r2SCAN gives Si: the Si(001) surface with 1 As, 1 P and 4 H added, structure e28d6a an energy difference ΔE with respect to the starting configuration of -4.52 eV.